{"formula": "Ag2CdGeSe2Te2", "sg": "Fmm2", "xc": "PBEsol", "E_f [eV/atom]": -0.2}
{"formula": "O2Sr", "sg": "No. 15", "xc": "MACE-MPA-0 (machine-learned potential)", "E_f [eV/atom]": -2.1, "experiment": "O2Sr (I4/mmm): formation enthalpy -156.4 kcal/mol (single crystal, 298 K)"}
{"formula": "NiPt2Se6", "sg": "No. 148", "xc": "r²SCAN+rVV10", "E_f [eV/atom]": -0.4}
{"formula": "Hg2SbPO4I2", "sg": "Pm", "xc": "r²SCAN+rVV10", "E_f [eV/atom]": -1.0}
{"formula": "Cd4ZnHgSe6", "sg": "P1", "xc": "rVV10", "remark": "doubtful: it includes the strain energy of another functional's geometry", "E_f [eV/atom]": -0.5}
{"formula": "HfMgZn2", "sg": "No. 225", "xc": "TPSS", "E_f [eV/atom]": -0.1}
{"formula": "AgFeNi5Pt", "sg": "No. 123", "xc": "LDA", "remark": "doubtful: it includes the strain energy of another functional's geometry", "E_f [eV/atom]": 0.1}
{"formula": "GaAlSSe2", "sg": "Cc", "xc": "PET-MAD-S 1.6 (machine-learned potential)", "E_f [eV/atom]": -0.9}
{"formula": "Ga5P4Sb", "sg": "No. 160", "xc": "PET-MAD-S 1.6 (machine-learned potential)", "E_f [eV/atom]": -0.4}
{"formula": "InRh2Y2", "sg": "No. 71", "xc": "r²SCAN+rVV10", "E_f [eV/atom]": -0.8}
{"formula": "Cs2PbS4Zn2", "sg": "No. 12", "xc": "r²SCAN", "E_f [eV/atom]": -1.1}
{"formula": "Au3Ga2Sr", "sg": "No. 191", "xc": "SCAN", "E_f [eV/atom]": -0.6}